[B2GP-PLYP-D3(BJ)//ωB97X-D3(BJ)] gaseous ZrS, name: zirconium monosulfide (remark: not checked against measurements; spin-contaminated): VDE (anion) = 1.35 eV
[r2SCAN-D4//ωB97X-D3(BJ)] gaseous PdCp(NH2), name: amido(cyclopentadienyl)palladium (remark: not checked against measurements; lacks the spin-orbit correction): VDE of the anion after isomerisation = 1.90 eV
[r2SCAN-D4//ωB97X-D3(BJ)] gaseous CF3C≡CF, name: tetrafluoropropyne (remark: not checked against measurements): VDE (anion) = 2.61 eV
[ωB97M-V//ωB97X-D3(BJ)] gaseous AlCl3(PMe3), name: trichloro(trimethylphosphine)aluminium (remark: not checked against measurements; the ion is at best metastable): VDE (anion optimizes to a loose complex of fragments) = 2.71 eV